First-principles data

compound; case; functional; remark; result
V_N near the Si3N4/Si(001) interface; depth 2.1 Å in a-Si3N4 from interface 1, site with 3 Si bonds, Fermi level at the Si valence-band maximum, referenced to N2 molecules; r2SCAN; "one site in one model; not checked against measurements"; "formation energy for a defect charge of +1 3.59 eV; formation energy for a defect charge of 0 3.90 eV; formation energy for a defect charge of -1 4.89 eV"
CHCO adsorbed on the Mo(111) surface; -; RPBE//rev-vdW-DF2; the same calculation in rev-vdW-DF2 missed its lab check; ΔE_form with CH4, H2O and H2 gases as the energy reference 2.11 eV
cyclo-CCCHCHCH adsorbed on the Co/Si-terminated CoSi(100) surface; -; optB88-vdW//rev-vdW-DF2; the same calculation in rev-vdW-DF2 missed its lab check; E_form using CH4 gas and H2 gas as references 6.26 eV
fluorine-on-oxygen substitutional defect in amorphous indium-gallium-zinc oxide (In:Ga:Zn molar ratio of 2:1:3); O site whose first shell was In (2.10, 2.10, 2.26 Å) and Zn (2.17 Å), electron chemical potential at the CBM, atomic chemical potentials set by ½F2 and ½O2; HSE06; "a learned potential made the glass; not checked against measurements; one site in one model"; energy of formation for charge state +1 -1.40 eV
CHC(ads) on O-precovered Ru(0001) with an O areal density of 3.9 × 10^14 cm⁻²; cell cross-section 1.02 nm^2; r2SCAN+rVV10//rev-vdW-DF2; the same calculation in rev-vdW-DF2 missed its lab check on clean surfaces; "E_form using CH4 gas and H2 gas as references 2.73 eV; change in adsorption energy relative to the clean surface (positive = weaker binding) 0.74 eV"
AlHCp adsorbed on Al/Rh-terminated RhAl(110); -; RPBE//rev-vdW-DF2; "the same calculation in rev-vdW-DF2 missed its lab check; some starts fell apart, so it may be short-lived"; E_f [reference phases: Al(s), CH4(g), H2(g)] 5.74 eV
CHCHCHCHCO adsorbed on the Co(0001) surface; -; rev-vdW-DF2; this method missed its lab check; ΔE_form with CH4, H2O and H2 gases as the energy reference 5.16 eV
SiHOC(CF3)(CHC(CF3)(O))/Ir(111); -; optB88-vdW//rev-vdW-DF2; the same calculation in rev-vdW-DF2 missed its lab check; formation energy, gas references H2O, CH4, SiH4, HF and H2 5.96 eV
substitutional fluorine impurity (F_O) in amorphous InGaZnO4 prepared by melt quenching at 270 K/ps; on the oxygen site formerly bound to gallium at 1.90 Å, zinc at 1.98 and 2.05 Å and indium at 2.19 Å, Fermi energy at the conduction band edge, with respect to ½F2 and ½O2; HSE06; "a learned potential made the glass; not checked against measurements; one site in one model"; energy of formation for charge state +1 -0.75 eV
ZnCl(ads) on Zn-precovered Rh(111) with an Zn areal density of 11.9 × 10^14 cm⁻²; cell cross-section 1.01 nm^2; r2SCAN+rVV10//rev-vdW-DF2; "the same calculation in rev-vdW-DF2 missed its lab check on clean surfaces; the surface itself rearranges; the slab's lower magnetic state isn't used"; "E_f [reference phases: Zn(s), HCl(g), H2(g)] -2.63 eV; change in adsorption energy relative to the clean surface (positive = weaker binding) -0.87 eV"
V_C near SiO2/4H-SiC on the polar (0001) and (000-1) faces; 5.8 Å into the 4H-SiC from interface 2, the C face, (000-1), of 4H-SiC against SiO2, at a site bonded to 4 Si, Fermi level at the VBM of 4H-SiC, against graphite; r2SCAN; "one site in one model; not checked against measurements"; "formation energy for a defect charge of +2 2.41 eV; formation energy for a defect charge of +1 3.57 eV; formation energy for a defect charge of 0 4.99 eV; formation energy for a defect charge of -1 7.21 eV; formation energy for a defect charge of -2 9.48 eV"
CH2CC on CsCl-structured RuSi(110), mixed Ru/Si termination; -; rev-vdW-DF2; this method missed its lab check; E_form using CH4 gas and H2 gas as references 4.27 eV
CH2CHCHC on Si-terminated Mo3Si(110); -; r2SCAN+rVV10//rev-vdW-DF2; the same calculation in rev-vdW-DF2 missed its lab check; E_form using CH4 gas and H2 gas as references 4.62 eV
SiCl3 on Ni/Si-terminated NiSi(111); -; r2SCAN+rVV10//rev-vdW-DF2; the same calculation in rev-vdW-DF2 missed its lab check; ΔE_form with HCl, SiH4 and H2 gases as the energy reference -3.72 eV
WO(CH3)Cl3 adsorbed on the W(110) surface; -; rev-vdW-DF2; "this method missed its lab check; some starts fell apart, so it may be short-lived"; formation energy with W(s), CH4(g), HCl(g), H2O(g) and H2(g) as reference species -4.44 eV
Al(CH3CH(CH2)CH3)(MeCp) adsorbed on Al/Sc-terminated Al3Sc(111); -; optB88-vdW//rev-vdW-DF2; "the same calculation in rev-vdW-DF2 missed its lab check; some starts fell apart, so it may be short-lived"; E_f [reference phases: Al(s), CH4(g), H2(g)] 7.32 eV
Ta(CO) on Si-terminated TaSi2(10-12); -; RPBE//rev-vdW-DF2; "the same calculation in rev-vdW-DF2 missed its lab check; the surface itself rearranges"; reaction energy to form it from solid tantalum and gaseous CH4, H2O and H2 1.80 eV
SiHCl adsorbed on Si-terminated ZrSi2(021) (axes c < a < b); -; rev-vdW-DF2; "this method missed its lab check; some starts fell apart, so it may be short-lived"; ΔE_form with SiH4, HCl and H2 gases as the energy reference -1.65 eV
interstitial H near the Si(001)/HfO2 interface; 3.7 Å into the Si from interface 1, the upper (001) face of Si against HfO2, bonded to 2 Si at charge +1, bonded to 1 Si at charge -1, Fermi level at the VBM of Si, against H2 molecules; HSE06; "one site in one model; not checked against measurements"; "formation energy for a defect charge of +1 0.75 eV; formation energy for a defect charge of 0 1.57 eV"
cyclo-CCCHCHCH adsorbed on the Al/Ni-terminated NiAl(110) surface; -; rev-vdW-DF2; this method missed its lab check; E_form using CH4 gas and H2 gas as references 6.45 eV
Ru(CH3NC(CH3)NCH2) adsorbed on Al-terminated RuAl(100); -; RPBE//rev-vdW-DF2; the same calculation in rev-vdW-DF2 missed its lab check; reaction energy to form it from solid ruthenium and gaseous CH4, NH3 and H2 5.61 eV
N on O's site in amorphous In-Ga-Zn oxide (In:Ga:Zn = 5:1:6); at an O site originally bonded to In at 2.03 Å, Zn at 2.05 Å, In at 2.09 Å, Zn at 2.44 Å, Fermi level at the conduction band minimum, against ½N2 and ½O2; HSE06; "a learned potential made the glass; not checked against measurements, and a related check on crystals missed; one site in one model"; "energy of formation for charge state +1 5.01 eV; energy of formation for charge state -1 4.39 eV"
vacant N site near the boundary between Al2O3 and GaN(0001); 4.1 Å into the GaN from interface 1, the Ga face, (0001), of GaN against Al2O3, at a site bonded to 4 Ga, Fermi level at the VBM of GaN, against N2 molecules; HSE06; "one site in one model; not checked against measurements"; "formation energy for a defect charge of +3 0.21 eV; formation energy for a defect charge of +2 0.73 eV; formation energy for a defect charge of +1 1.18 eV; formation energy for a defect charge of 0 4.13 eV; formation energy for a defect charge of -1 7.15 eV"
CH2NH2* on Si-terminated HfSi(210) (cell axes b < c < a); -; RPBE//rev-vdW-DF2; the same calculation in rev-vdW-DF2 missed its lab check; ΔE_form with CH4, NH3 and H2 gases as the energy reference 1.38 eV
AlFI3 on Al/Ir-terminated IrAl(110); -; r2SCAN+rVV10//rev-vdW-DF2; "the same calculation in rev-vdW-DF2 missed its lab check; a bond is so stretched that an adsorbate may be little more than its pieces; some starts fell apart, so it may be short-lived"; reaction energy to form it from solid aluminum and gaseous HF, HI and H2 -8.22 eV
an O vacancy near the interface of SiO2 on Si(001) (model 3); 2.7 Å into the amorphous SiO2 from interface 1, at a site bonded to 2 Si, Fermi level at the VBM of Si, against O2 molecules; r2SCAN; "one site in one model; not converged with the cell's size; not checked against measurements"; formation energy for a defect charge of +2 9.15 eV
fluorine-on-oxygen substitutional defect in amorphous indium-gallium-zinc oxide (In:Ga:Zn molar ratio of 1:3:6); site bonds in the undoped host: Ga–O 1.83 Å, Zn–O 2.04 Å, In–O 2.13 Å, EF = E_VBM + Eg, atomic references ½F2 and ½O2; HISS; "a learned potential made the glass; not checked against measurements; one site in one model"; "energy of formation for charge state +1 -0.29 eV; energy of formation for charge state -1 0.16 eV"
CH2CCHCHCHCHCHCH* on Al-terminated θ-CuAl2(001); -; optB88-vdW//rev-vdW-DF2; the same calculation in rev-vdW-DF2 missed its lab check; E_form using CH4 gas and H2 gas as references 7.57 eV
interstitial O in amorphous In-Zn oxide (In:Zn = 1:5); at a site where it rests at charge 0 as a peroxide ion, with O bonded to Zn at 1.99 Å, Zn at 2.01 Å, Zn at 2.30 Å, and O bonded to Zn at 1.96 Å, Zn at 2.05 Å, Fermi level at the conduction band minimum, against ½O2; DD-PBE0; "a learned potential made the glass; not checked against measurements, and a related check on crystals missed; a single hole may be bound too weakly; one site in one model"; energy of formation for charge state -1 0.70 eV
Hf(N(CH3)2)N adsorbed on Hf/N-terminated HfN(100); -; r2SCAN+rVV10//rev-vdW-DF2; "the same calculation in rev-vdW-DF2 missed its lab check; the program warned about an electronic state"; reaction energy to form it from solid hafnium and gaseous CH4, NH3 and H2 0.29 eV
atomic Si adsorbed on Si-terminated hexagonal MoSi2(10-11); -; rev-vdW-DF2; this method missed its lab check; E_form using SiH4 gas and H2 gas as references -0.61 eV
F_i in a-In-Ga-Zn-O (In:Ga:Zn = 3:1:1); site where it relaxes to a fluoride ion in charge state -1, F coordinated to two In atoms at 2.23 and 2.24 Å, EF at the CBM, relative to ½F2; HSE06 (relaxed in HSE06); "a learned potential made the glass; not checked against measurements; one site in one model"; energy of formation for charge state -1 -2.67 eV